{"formula": "zinc-blende SiGe", "sg": "F-43m", "case": "interstitial Fe, an ordered alloy, charge 0, spin 1, about Td symmetry, nucleus: Ge with 4 Si at 2.40 Å, 4.8 Å from the atom with the most spin, mean of 4 alike", "xc": "HSE", "remark": "the isotropic part lacks core polarization", "smallest-magnitude principal value of the ⁷³Ge hyperfine tensor [MHz]": 4.21, "principal HFCC A(⁷³Ge), intermediate in magnitude [MHz]": 4.56, "principal component of A(⁷³Ge) with the largest absolute value [MHz]": 4.56}
{"formula": "sinoite (Si₂N₂O)", "case": "Cu-for-Si substitution, charge -1, spin 1, about C1 symmetry, nucleus: Si with 1 O at 1.59 Å and 3 N at 1.74 Å, 3.06 Å from the atom with the most spin", "xc": "HSE", "remark": "the isotropic part lacks core polarization", "A_iso(²⁹Si) [MHz]": -5.75, "axial spin-dipolar term b of the ²⁹Si A-tensor (A∥ = a_iso + 2b) [MHz]": -1.20}
{"formula": "Ir(cyclo[CCH2CH2CHCHCH2CH2CH])Cp adsorbed on Ir(111)", "xc": "optB88-vdW//rev-vdW-DF2", "remark": "the same calculation in rev-vdW-DF2 missed its lab check", "formation energy (reference species: Ir(s), CH₄(g), H₂(g)) [eV]": 11.02}
{"formula": "clean Ru(0001)", "case": "reaction HfCp(NMe2)3 → C11H22HfN3* + H* (by C-H scission; HfCp(NMe2)3 = (cyclopentadienyl)tris(dimethylamido)hafnium) at a full inhibitor layer of trimethylamine (bound by NMe3 → C3H8N* + ½ H2; 3.2 per nm²), 1.57 nm² cell, gas at 10 Pa", "xc": "transition-state theory on rev-vdW-DF2//r2SCAN+rVV10", "remark": "not checked against measurements; an unconfirmed saddle; assumes that the H is carried off; the inhibitors move aside, over an unknown barrier; with estimated vibrations", "log10 of the net rate per site in s⁻¹ at 150 °C, ignoring competing reactions": -15.1, "log10 of the net rate per site in s⁻¹ at 250 °C, ignoring competing reactions": -13.6, "log10 of the net rate per site in s⁻¹ at 350 °C, ignoring competing reactions": -12.5}
{"formula": "aqueous cleavage of the Si-O bond of Si(OH)3-OAs(OH)2 (a cluster model of arsenic-doped oxide) by water (helped by H3PO4)", "case": "3 further explicit waters, etchant at 1 mol/L, associative path", "xc": "ωB97M-V/SMD//B3LYP-D4", "remark": "this method missed its lab check; the change with temperature is unreliable", "Gibbs free energy barrier at 80 °C (largest rise from the reactants or any preceding minimum) [kJ/mol]": 86.4, "per-bond log10 TST rate (rate in s⁻¹) for 1 M etchant at T = 80 °C": 0.1, "Gibbs free energy barrier at 160 °C (largest rise from the reactants or any preceding minimum) [kJ/mol]": 105.0, "per-bond log10 TST rate (rate in s⁻¹) for 1 M etchant at T = 160 °C": 0.3}
{"formula": "indium zinc oxide (amorphous, 1 In per 3 Zn)", "case": "Zn atom (bonded to 5 O; 2.59 Å from the defect) at interstitial H (charge +1; as a hydroxyl; nearest metals Zn at 2.5 Å, In at 2.6 Å, Zn at 2.6 Å, Zn at 2.6 Å and Zn at 2.6 Å)", "xc": "HSE06 on r2SCAN geometries", "remark": "such values missed their lab check; a learned potential made the glass", "C_Q (e²qQ/h) of ⁶⁷Zn [MHz]": 12.1}
{"formula": "gaseous SnMeF2", "case": "name: difluoro(methyl)tin", "xc": "r2SCAN-D4//ωB97X-D3(BJ)", "remark": "not checked against measurements", "vertical ionization potential [eV]": 9.30, "adiabatic IP [eV]": 8.43, "VEA [eV]": 2.17, "adiabatic electron affinity (EA_a) [eV]": 2.72, "anion vertical electron detachment energy (VEDE) [eV]": 2.97}
{"formula": "vacancy-compensated Zn-substituted B1-GaN (dopant cation fraction 12.5%, 4.17% of N sites empty)", "case": "stress-free, one quasi-random Ga42Zn6N46 cell", "xc": "GGA-PBEsol", "remark": "the same calculation in HSE06 missed its lab check", "theoretical bandgap energy (counting any defect levels) [eV]": 0.86}
{"formula": "the gas-phase dissociation Zr(NMe2)(OH)⁺ → Zr(OH) + NMe2⁺", "xc": "ωB97M-V//ωB97X-D3(BJ)", "remark": "not checked against measurements; a ground state's spin is unsure; the ion is taken intact, though it has a lower isomer", "fragmentation energy at 0 K [eV]": 6.84}
{"formula": "a-In–Ga–Zn–O with cation ratio In:Ga:Zn = 1:3:2", "case": "O atom (bonded to 2 Ga and 1 Zn; 3.53 Å from the defect) at interstitial H (charge +1; as a hydroxyl; nearest metals Ga at 2.5 Å, Zn at 2.6 Å, Zn at 2.6 Å, Zn at 2.7 Å and Zn at 2.7 Å)", "xc": "LAK on r2SCAN geometries", "remark": "such values missed their lab check; a learned potential made the glass", "nuclear quadrupole coupling constant C_Q of ¹⁷O [MHz]": 4.52}
{"formula": "interstitial H in amorphous InGaZnO4", "xc": "HISS", "remark": "a learned potential made the glass; not checked against measurements; some of its traps are shallow in r2SCAN, and may ionise in a larger cell", "standard deviation of the ε(+1/-1) transition level across defect sites [eV]": 0.24, "σ[ε(+1/-1)] over sites, any downhill hops included for each charge state [eV]": 0.23}
{"formula": "the reaction AlH3F* → AlH3* + F* on Al/Ir-terminated IrAl(110)", "xc": "harmonic transition-state theory on rev-vdW-DF2", "remark": "this method missed its lab check on barriers; a bond is so stretched that an adsorbate may be little more than its pieces", "base-10 logarithm of the per-site reverse rate constant in s⁻¹ at 300 °C and unit coverages": 11.1}
{"formula": "monoclinic ZrO2", "sg": "P21/c", "case": "Ca on Zr's site", "xc": "HSE", "remark": "the host's gap may be too narrow", "(−2/0) defect level above the top of the valence band [eV]": 1.28, "(−2/0) defect level below the bottom of the conduction band [eV]": 3.98}
{"formula": "hydroxylated m-HfO₂(1̄11) with 2.3 terminal and 2.3 bridging OH groups per nm²", "case": "band of the bend of OH bonded to two Hf (the highest in wavenumber of 5 such; one mode per cell) at the reacting site after the step O-HfCl3* + H2O → O-HfCl2(OH)* + HCl (earlier: HfCl4 binds at O-H and loses Cl as HCl), 1.3 nm² cell", "xc": "GGA-PBEsol", "remark": "not checked against measurements; the product may have lower forms; rough, from few k-points", "integrated IR absorption intensity per cell, summed over both in-plane polarisations [km/mol]": 130}
{"formula": "a-In–Ga–Zn–O with cation ratio In:Ga:Zn = 3:1:1", "case": "Zn atom (bonded to 4 O; 3.37 Å from the defect) at an O vacancy holding one H (charge -1; as H on metal; the missing O was bonded to 3 In; nearest metals In at 1.8 Å, In at 1.9 Å, In at 2.1 Å, Ga at 3.5 Å and In at 3.7 Å)", "xc": "LAK on r2SCAN geometries", "remark": "such values missed their lab check; a learned potential made the glass; it may ionize in a larger cell; metals trap two of the electrons, and in HSE06 such forms are almost never as stable as charge +1", "C_Q (e²qQ/h) of ⁶⁷Zn [MHz]": -12.4}
{"formula": "3C-SiC", "case": "Ta-for-Si substitution", "xc": "r2SCAN with HSE06 band edges", "remark": "a further charge may be stable", "highest stable charge state [e]": 1, "lowest stable defect charge state [e]": 0.00}
{"formula": "Al(C2H5)2(EtCp) adsorbed on Al-terminated RuAl(100)", "xc": "optB88-vdW//rev-vdW-DF2", "remark": "the same calculation in rev-vdW-DF2 missed its lab check", "adsorption energy ΔE_ads (exothermic negative) [eV]": -1.85, "formation energy (reference species: Al(s), CH₄(g), H₂(g)) [eV]": 7.65}
{"formula": "Nb at the Σ3 (112)[1-10] symmetric tilt grain boundary in bcc Mo", "case": "substituting on the most compressed Mo site, one solute atom per 0.73 nm²", "xc": "r²SCAN", "remark": "this method missed its lab check", "segregation energy ΔE_seg from a bulk Mo substitutional site (negative if bound) [eV]": 0.08}
{"formula": "wurtzite ZnO with Na on 8.33% of the cation sites and Ga on 8.33% of the cation sites", "case": "stress-free, one quasi-random Zn40Na4Ga4O48 cell", "xc": "r2SCAN+rVV10", "remark": "not checked against measurements", "stiffened longitudinal acoustic velocity along c [km/s]": 6.18}
{"formula": "CoSi₂", "sg": "Fm3̄m", "case": "free-standing (100) slab, 1.24 nm thick,, 9 atomic layers, both faces Si-terminated, with 7.1 F atoms/nm² adsorbed in an ordered layer on the top face, 300 K, current along [001]", "xc": "PBEsol on rescaled r2SCAN geometries", "remark": "not checked against measurements", "ballistic conductance per unit width at E − E_F = -0.2 eV [G₀/nm]": 12.9, "ballistic conductance per unit width at E − E_F = -0.1 eV [G₀/nm]": 12.6, "ballistic conductance per unit width at E − E_F = +0.1 eV [G₀/nm]": 12.2, "ballistic conductance per unit width at E − E_F = +0.2 eV [G₀/nm]": 10.9}
{"formula": "gas-phase dissociative electron attachment e⁻ + GeCl2(NMe3) → GeCl(NMe3) + Cl⁻", "xc": "B2GP-PLYP-D3(BJ)//ωB97X-D3(BJ)", "remark": "not checked against measurements", "0 K thermochemical limit for the reaction [eV]": 0.64}
{"formula": "supported Mo_5 cluster on bare RuO₂(110)", "case": "unreacted with the surface", "xc": "r2SCAN+rVV10", "remark": "this method missed its lab check; a larger cell may hold a lower, longer shape; rests on an intact structure that is metastable against reacting with the surface; the slab's magnetism may be an artefact", "energy of the heaped or upright form less the flat-lying form [eV]": -0.48}
{"formula": "aqueous reaction in which a water molecule, assisted by HF, cleaves the Si-Cl bond of SiH₃-Cl", "case": "3 further explicit waters, etchant at 1 mol/L, associative path", "xc": "B3LYP-D4/C-PCM", "remark": "this method missed its lab check", "Gibbs energy change at 25 °C on going from the structure at the foot of the ωB97M-V barrier to the one at its top [kJ/mol]": 34.8}
{"formula": "wz-AlN:Ca,Si with 16.7% Ca and 16.7% Si as percentages of all cation sites", "case": "(0001) film at +2% biaxial strain, one quasi-random Al32Ca8Si8N48 cell, single domain", "xc": "DFT-LDA", "remark": "not checked against measurements", "piezoelectric coefficient e33 [C/m2]": 1.73, "piezoelectric coefficient e31 [C/m2]": -0.48, "piezoelectric coefficient e15 [C/m2]": -0.26, "substrate-clamped piezoelectric coefficient (e31,f) [C/m2]": -1.19}
{"formula": "lone Si ad-atom on Ni(111)", "xc": "RPBE", "d_min(adatom–Ni) at the lowest-energy adsorption site [angstrom]": 2.23, "adsorption height at the most stable site, measured from the clean surface's topmost atom [angstrom]": 1.68, "QTAIM (Bader) charge at the minimum-energy site [e]": 0.48, "absolute Hirshfeld spin moment of the adatom at its most stable site [μB]": 0.11, "energy in the hcp hollow less that in the fcc hollow [eV]": -0.011}
{"formula": "the reaction SiI2* → SiI* + I* on Si-terminated IrSi(011) (axes b < a < c)", "xc": "harmonic transition-state theory on rev-vdW-DF2", "remark": "this method missed its lab check on barriers", "log10 of the forward rate coefficient in s⁻¹ at 200 °C": 10.1, "log10 of the forward rate coefficient in s⁻¹ at 300 °C": 10.5, "log10 of the forward rate coefficient in s⁻¹ at 400 °C": 10.9, "base-10 logarithm of the reactive sticking coefficient at 300 °C": 0.0}
{"formula": "Cu₂O(100) surface bearing 5.6 bridging OH groups per nm², representing the native oxide of copper", "case": "reaction Hf(NMe2)4 → Hf(NMe2)3* + NMe2* (Hf(NMe2)4 = tetrakis(dimethylamido)hafnium) at a full inhibitor layer of bis(dimethylamino)dimethylsilane (bound by SiMe2(NMe2)2 + H* → SiC4H12N* + C2H7N; 1.4 per nm²), 1.43 nm² cell", "xc": "HSE06-D3(BJ)//r2SCAN+rVV10", "remark": "not checked against measurements; in the adsorbed product the ligand only bridges to the surface", "reaction energy from the separated reactants to the adsorbed products [eV]": 1.36}
{"formula": "As-doped Si₃Ge (P-4m2, 2.08% of Si sites substituted, 7.5×10²⁰ cm⁻³)", "case": "ordered alloy, periodic array of neutral dopants, site beside 2 Si and 2 Ge, at the undoped r2SCAN lattice, site symmetry mm2", "xc": "r²SCAN", "remark": "not checked against measurements; another form is close in energy, and other methods may prefer it", "mean bond distance between the arsenic atom and its first neighbours [angstrom]": 2.457, "shortest bond length around As [angstrom]": 2.427, "maximum nearest-neighbour distance of As [angstrom]": 2.487, "As offset from the regular lattice position [angstrom]": 0.00, "avg. NN bond length of the replaced host atom (undoped) [angstrom]": 2.379}
{"formula": "lone hydrogen adatom on otherwise adsorbate-free β-Si₃N₄(0001)", "xc": "GGA-PBEsol", "remark": "not checked against measurements; the surface is metastable, as it has a lower form", "adatom adsorption energy, E_ads = E(slab+atom) − E(slab) − E(atom) [eV]": -3.300}
{"formula": "Ni₆MgSi₆", "sg": "P6/mmm", "case": "r2SCAN structure", "xc": "PBEsol + Boltzmann transport with a constant mean free path", "remark": "the same calculation in r2SCAN missed its lab check; a component's sign depends on the scattering that is assumed; so anisotropic that a polycrystal's value can lie far from the mean", "initial slope dρ_H/dB of the ordinary Hall resistivity for B ∥ a at 295 K (negative if electron-like) [×10⁻¹⁰ m³/C]": -1.67, "low-field ordinary Hall coefficient R_H at 295 K for B ∥ c [×10⁻¹⁰ m³/C]": -5.32, "ordinary R_H at 295 K (low-field limit, directional average, negative if electron-like) [×10⁻¹⁰ m³/C]": -2.88}
{"formula": "Cu", "sg": "Fm3̄m", "case": "Sn impurity on the (111) surface, unreconstructed, with the B step (close-packed, with a triangular microfacet), on the vicinal (332) surface with terraces 11.7 Å wide, one Sn per 7.6 Å of step", "xc": "RPBE on rescaled PBEsol geometries", "remark": "not checked against measurements; sensitive to the k-mesh", "energy gain on moving from the preferred terrace site to the preferred step site (positive if more stable at the step) [eV]": 0.20, "step energy change Δβ per unit length (Sn moved from terrace to step) [meV/Å]": -25, "log₁₀(θ_step/θ_terrace) for the most favorable step and terrace sites in the dilute Boltzmann limit at 25 °C": 3.3, "log₁₀(θ_step/θ_terrace) for the most favorable step and terrace sites in the dilute Boltzmann limit at 200 °C": 2.1, "log₁₀(θ_step/θ_terrace) for the most favorable step and terrace sites in the dilute Boltzmann limit at 400 °C": 1.5}
{"formula": "SiO₂/Si(001) stack", "case": "O atom (bonded to 2 Si at 1.62 to 1.63 Å with an angle of 128°; 2.9 Å from the defect's centre; 2.1 Å into the amorphous SiO2 from the interface) at an O dangling bond (backed by one Si) with F in place of the O (charge 0; 3.9 Å into the amorphous SiO2 from the interface) in a stack", "xc": "PBEsol ΔSCF on HSE06 geometries", "remark": "atoms' shifts narrowly missed their lab check; one small model of the interface", "defect-induced shift in the O 1s binding energy of the same atom [eV]": -0.27, "initial-state O 1s binding energy shift relative to the same atom in the defect-free structure [eV]": -0.34, "final-state (screening) contribution to the O 1s binding energy shift relative to the same atom in the defect-free structure [eV]": 0.07}